| compound | space group | system | theory | remark | result |
|---|---|---|---|---|---|
| BaIn2 | Imma | +0.75% biaxial strain in the (001) plane | MACE-MPA-0 (machine-learned potential) | - | E(ε) − E(0) 0.486 meV/atom; average in-plane stress (σxx + σyy)/2 (tensile > 0) 0.317 GPa |
| tetragonal Ba3Hf2O7 | I4/mmm | -1.5% equibiaxial strain in (100) | r2SCAN meta-GGA | - | E(ε) − E(0) 6.773 meV/atom; average in-plane stress (σxx + σyy)/2 (tensile > 0) -4.731 GPa |
| half-Heusler TaFeSb | - | (111) in-plane biaxial strain of +2.4%, no out-of-plane cell relaxation | MS1 | - | E(ε) − E(0) 25.25 meV/atom; average in-plane stress (σxx + σyy)/2 (tensile > 0) 9.453 GPa |
| Rh2O3(II)-type In2O3 | - | -0.75% strain applied along the [010] axis | CHGNet 0.3.0 (machine-learned potential) | - | E(ε) − E(0) 0.321 meV/atom; σ_uniaxial (tensile > 0) -1.037 GPa |
| orthorhombic Pb3O4 | Pbam | uniaxial [010] strain of +4.5%, laterally clamped | DFT (PBEsol) | - | E(ε) − E(0) 8.156 meV/atom; σ_uniaxial (tensile > 0) 3.205 GPa |
| monoclinic Sc6AlGaSi4 | C2/m | +1.6% equibiaxial strain in (001) | PET-OMAD-S (machine-learned potential) | - | E(ε) − E(0) 6.434 meV/atom; average in-plane stress (σxx + σyy)/2 (tensile > 0) 3.408 GPa |
| ZnSiAs2 | R3m | +2% biaxial strain in the (11-20) plane, other dimensions held | HSE06 hybrid DFT | - | E(ε) − E(0) 8.224 meV/atom; average in-plane stress (σxx + σyy)/2 (tensile > 0) 2.832 GPa |
| 3R-WS2 | R3m | +3.6% uniaxial strain along [11-20] | r²SCAN+D3(BJ) | - | E(ε) − E(0) 15.65 meV/atom; σ_uniaxial (tensile > 0) 7.547 GPa |
| PbSnSeS | Pmm2 | +2% biaxial strain in the (100) plane | r2SCAN meta-GGA | - | E(ε) − E(0) 5.478 meV/atom; average in-plane stress (σxx + σyy)/2 (tensile > 0) 1.512 GPa |
| B3 BeS | - | +0.75% equibiaxial strain in (110) | SevenNet-0+D3(BJ) (machine-learned potential) | - | E(ε) − E(0) 0.961 meV/atom; average in-plane stress (σxx + σyy)/2 (tensile > 0) 1.462 GPa |
| cubic ZnTiF6 | Fm-3m | +1.5% equibiaxial strain in (001) | r2SCAN meta-GGA | - | E(ε) − E(0) 4.295 meV/atom; average in-plane stress (σxx + σyy)/2 (tensile > 0) 2.994 GPa |
| PbGe8Si3 | P3m1 | +1.5% shear strain between [1-100] and [11-20] | DFT (PBEsol) | - | E(ε) − E(0) 0.543 meV/atom; tangential stress 0.381 GPa |
| orthorhombic Ga2AlN2P | Imm2 | +2.4% equibiaxial strain in (001) | r2SCAN meta-GGA | - | E(ε) − E(0) 9.829 meV/atom; average in-plane stress (σxx + σyy)/2 (tensile > 0) 4.715 GPa |
| cubic MgLaCu2 | Fm-3m | +2.4% equibiaxial strain in (111) | HSE06 hybrid DFT | doubtful | E(ε) − E(0) 2.103 meV/atom |
| tetragonal CaCuTeF | P4/nmm | (001) in-plane biaxial strain of +1.5%, no out-of-plane cell relaxation | DFT-LDA | - | E(ε) − E(0) 4.012 meV/atom; average in-plane stress (σxx + σyy)/2 (tensile > 0) 2.313 GPa |
| beta-cristobalite SiO2 | I-42d | strained +4.5% in shear between [110] and [001] | DFT (PBEsol) | - | E(ε) − E(0) 2.164 meV/atom; tangential stress 1.044 GPa |
| tetragonal ordered SrS0.5Se0.5 | P4/mmm | -1.5% equibiaxial strain in (110) | DFT (PBEsol) | - | E(ε) − E(0) 5.429 meV/atom; average in-plane stress (σxx + σyy)/2 (tensile > 0) -2.089 GPa |
| Ag2CdSiSe4 | I-42m | +1% uniaxial strain along [001], other dimensions held | SevenNet-l3i5+D3(BJ) (machine-learned potential) | - | E(ε) − E(0) 0.496 meV/atom; σ_uniaxial (tensile > 0) 0.633 GPa |
| orthorhombic CdBe4S2Se3 | Imm2 | -3% strain applied along the [010] axis | r2SCAN meta-GGA | - | E(ε) − E(0) 6.660 meV/atom; σ_uniaxial (tensile > 0) -4.054 GPa |
| GaBP2 | P-4m2 | -1.2% biaxial strain in the (110) plane | PET-OMat-S (machine-learned potential) | - | E(ε) − E(0) 3.184 meV/atom; average in-plane stress (σxx + σyy)/2 (tensile > 0) -2.597 GPa |
| V2MoO8 | Cmm2 | +2% biaxial strain in the (001) plane, other dimensions held | r2SCAN meta-GGA | - | E(ε) − E(0) 13.39 meV/atom; average in-plane stress (σxx + σyy)/2 (tensile > 0) 7.892 GPa |
| rhombohedral HgCd4SeTe4 | R3m | +1.5% equibiaxial strain in (0001) | r2SCAN meta-GGA | - | E(ε) − E(0) 3.461 meV/atom; average in-plane stress (σxx + σyy)/2 (tensile > 0) 1.074 GPa |
| rhombohedral ordered In1.5Al0.5Se3 | R3 | -1.5% equibiaxial strain in (0001) | r2SCAN meta-GGA | - | E(ε) − E(0) 4.921 meV/atom; average in-plane stress (σxx + σyy)/2 (tensile > 0) -2.195 GPa |
| tetragonal SiTe2 | I-42d | -0.8% strain applied along the [001] axis | PET-OMat-S (machine-learned potential) | - | E(ε) − E(0) 0.068 meV/atom; σ_uniaxial (tensile > 0) -0.074 GPa |
| monoclinic InAsS | P21/m | +0.8% strain applied along the [100] axis | DFT-LDA | - | E(ε) − E(0) 0.283 meV/atom; σ_uniaxial (tensile > 0) 0.556 GPa |
| orthorhombic NaBO2 | Cmc21 | uniaxial [010] strain of +3%, laterally clamped | vdW-DF3-opt2 | - | E(ε) − E(0) 4.180 meV/atom; σ_uniaxial (tensile > 0) 3.604 GPa |
| cubic BAs | F-43m | -0.8% uniaxial strain along [110] | DFT (PBEsol) | - | E(ε) − E(0) 0.857 meV/atom; σ_uniaxial (tensile > 0) -2.504 GPa |
| Ga2Al2BP5 | R3m | +1.5% biaxial strain in the (10-10) plane, other dimensions held | PET-OMat-S+D3(BJ) (machine-learned potential) | - | E(ε) − E(0) 5.944 meV/atom; average in-plane stress (σxx + σyy)/2 (tensile > 0) 3.347 GPa |
| tetragonal Li6S2Se | I4/mmm | +1.5% equibiaxial strain in (001) | r2SCAN meta-GGA | - | E(ε) − E(0) 2.039 meV/atom; average in-plane stress (σxx + σyy)/2 (tensile > 0) 1.319 GPa |
| rhombohedral Mg3AlGaSe6 | R3m | +1.5% strain applied along the [1-100] axis | rVV10 | - | E(ε) − E(0) 0.752 meV/atom; σ_uniaxial (tensile > 0) 0.639 GPa |
| α-SnS | - | -0.75% equibiaxial strain in (001) | r2SCAN meta-GGA | - | E(ε) − E(0) 0.354 meV/atom; average in-plane stress (σxx + σyy)/2 (tensile > 0) -0.289 GPa |
| wurtzite MgSe | P63mc | +1.5% biaxial strain in the (11-20) plane, other dimensions held | r²SCAN+rVV10 | - | E(ε) − E(0) 4.019 meV/atom; average in-plane stress (σxx + σyy)/2 (tensile > 0) 1.605 GPa |